| Crystal | Symmetry | Case | Functional | Remark | Result |
|---|---|---|---|---|---|
| KGaBr6 | P1 | - | DFT-PBEsol | - | Debye temperature from elastic constants 69.69 K |
| ordered In<sub>4.5</sub>Al<sub>1.5</sub>O | P-3m1, No. 164 | - | DFT-PBEsol | - | E<sub>f</sub> -0.1 eV/atom |
| C<sub>18</sub>H<sub>16</sub>N<sub>2</sub>O<sub>4</sub> | P-1, No. 2 | - | rVV10 | doubtful | electron band mass 2.89 mₑ |
| MoS<sub>2</sub>Se<sub>2</sub>Te<sub>2</sub>W<sub>2</sub> | P3m1, No. 156 | biaxial ε<sub>∥</sub> = +3%, (0001) plane | DFT (LDA) | - | strain energy 24.94 meV atom⁻¹; average in-plane stress (σ<sub>xx</sub> + σ<sub>yy</sub>)/2 (tensile > 0) 6.128 GPa |